At the CCSD(T)//ωB97X-D3(BJ) level, the gas-phase dissociative electron attachment e⁻ + MgH(NHMe) → MgH⁻ + NHMe (remark: not checked against measurements) shows an E_th (thermochemical, 0 K) of 2.41 eV.